Crystal & Space group & Case & Method & Density of states within about 0.4 eV of the Fermi level [states/eV per atom] \\
\hline
TaMoRu3Pt3 intermetallic & P-6m2, No. 187 & substitutional Ni on the Ru site, 1/9 substitution & GGA-PBEsol & 0.628 \\
ScPt5P & P4/mmm & neutral Sc vacancy, 28-atom cell & LAK & 0.344 \\
W5Ta2Mo2 intermetallic & Immm, No. 71 & - & OFR2 & 0.396 \\
Sb8Te3 & R-3m, No. 166 & substitutional Nb on the Sb site (site 2 of 4), doped with 12.5% niobium & HSE06+D3(BJ) & 0.389 \\